DFT results

* ReWMo2P4As4 (P1, triclinic): PBE (remark: doubtful: it includes the strain energy of another functional's geometry) ΔE_mix vs. Cm WMoP2As2 and Cm ReMoP2As2 -1.630 meV/atom